r2SCAN+rVV10 gives monoclinic Mg(HSeO$_3$)$_2$·4H$_2$O (space group C2/c, No. 15) a gap slope with pressure of -9.5 meV/GPa, a calculated gap slope with log volume of 0.29 eV, a calculated least direct gap slope with log volume of 0.22 eV and a hydrostatic bulk modulus of 31.0 GPa.

r²SCAN gives orthorhombic Mg$_2$Ni$_3$Si$_5$ (space group Cmc2$_1$, No. 36) a unscreened plasma energy of free electrons of 3.93 eV, a least unscreened plasma energy over polarisations of 2.32 eV, a lowest plasmon of 18.93 eV, a sunlight absorbed by an opaque piece of 41 %, a daylight through a 10 nm film of 21 % and a width of hyperbolic range of 0.00 eV.

r²SCAN gives rhombohedral SrLa$_2$Ag$_2$Al$_7$ (space group R$\bar{3}$m, No. 166) a mean Bader basin volume (Sr) of 19.0 Å³, a mean Bader basin volume (La) of 23.6 Å³, a mean Bader basin volume (Ag) of 25.5 Å³ and a mean Bader basin volume (Al) of 19.9 Å³.

r²SCAN gives tetragonal Ta$_2$NbW (space group P4/mmm, No. 123) a width of hyperbolic range of 0.00 eV and a mean interband ε2 from 800 to 2500 nm of 12.